amorphous In-Ga-O with In:Ga = 1:2, O atom (neighbours Ga at 1.84 Å (which has 4 O), Ga at 1.87 Å (5 O), Ga at 1.89 Å (6 O)), pristine structure from quench run 6, 1 eV line broadening, absolute energy scale set by the measured peak of ZnO
functional: LAK with a full core hole on r2SCAN geometries
remark: such values missed their lab check; a learned potential made the glass
X-ray absorption onset E_onset at the O K edge (0.25 Mb criterion): 532.72 eV
intensity-weighted mean energy of the O K-edge absorption (528–548 eV): 539.51 eV
photon energy of the 1st of 2 absorption maxima at the oxygen K edge: 534.4 eV
O K-edge XAS peak position (peak 2 of 2): 541.9 eV

InGaZnO4 (amorphous, low density, 5.53 g/cm³), O atom (neighbours Ga at 1.86 Å (which has 4 O), Zn at 1.91 Å (4 O), In at 2.10 Å (5 O)), pristine structure from quench run 8, 1 eV line broadening, absolute energy scale set by the measured peak of ZnO
functional: r2SCAN with a full core hole
remark: such values missed their lab check; a learned potential made the glass
X-ray absorption onset E_onset at the O K edge (0.25 Mb criterion): 532.15 eV
intensity-weighted mean energy of the O K-edge absorption (528–548 eV): 538.51 eV
photon energy of the 1st of 3 absorption maxima at the oxygen K edge: 534.4 eV
O K-edge XAS peak position (peak 2 of 3): 536.8 eV
oxygen K-edge NEXAFS peak position (3rd peak out of 3): 543.2 eV